We ran r2SCAN+rVV10 on triclinic C$_{14}$H$_{12}$ClNO$_2$ (P$\bar{1}$) and found that its electron effective mass m$_n$* (density of states) is 5.5 mₑ, its effective conduction band density of states (300 K) is 3.2e+20 per cm³, its splitting between the lowest and second-lowest conduction bands is 0.05 eV, its m$_h$* is 8.4 mₑ, its m*$_{DOS}$,h is 9.8 mₑ and its N$_V$ (300 K) is 7.7e+20 per cm³.
When rhombohedral In$_3$Na$_4$SbSe$_8$ (R$\bar{3}$m) is calculated with r2SCAN+rVV10, the mean Bader basin volume V$_{Bader}$ of Na is 9.6 Å³, the mean Bader basin volume V$_{Bader}$ of In is 16.7 Å³, the mean Bader basin volume V$_{Bader}$ of Sb is 21.2 Å³ and the mean Bader basin volume V$_{Bader}$ of Se is 34.5 Å³.
We ran r2SCAN+rVV10 shifted to the HSE06 gap on orthorhombic CuRb$_2$Cl$_3$F (Amm2) and found that its n$_∞$ is 1.61, its electronic contribution to the dielectric constant is 2.59, its real part of the complex refractive index at 589 nm is 1.64, its Δn (long-wavelength limit) is 0.141, its 589 nm birefringence is 0.173 and its reciprocal dispersive power is 22.
We ran DFT-r2SCAN on K4BiIn3O8 (R-3m) and found that its mean atomic volume is 15.2 Å³ per atom.
We ran r2SCAN+rVV10 on triclinic HgMgSe$_2$ (P1) and found that its energy spacing of the two uppermost valence bands is 0.05 eV.
When monoclinic PaSc$_2$Rb$_2$S$_6$ (C2/m) is calculated with r2SCAN+rVV10, the m* of holes at 2° from the a-axis is 17 mₑ and the b-axis hole effective mass is 28 mₑ.
We ran r2SCAN+rVV10 on monoclinic UBaTe$_4$ (C2/m) and found that its mean Bader basin volume V$_{Bader}$ of Ba is 27.9 Å³, its mean Bader basin volume V$_{Bader}$ of U is 22.6 Å³ and its mean Bader basin volume V$_{Bader}$ of Te is 39.2 Å³.
We ran DFT-r2SCAN on tetragonal IrRh$_3$Ca$_2$Si$_4$ (P$\bar{4}$m2) and found that its unscreened free-electron (Drude) plasma energy is 4.30 eV, its minimum unscreened ħω_p over polarizations is 2.57 eV, its energy of the lowest-lying plasmon is 18.06 eV, its localised surface plasmon Q factor (−ε$_1$/ε$_2$) for 633 nm light is 0.46, its solar absorptance of an opaque sample is 38 % and its visible light transmission (VLT) through a 10 nm film is 35 %.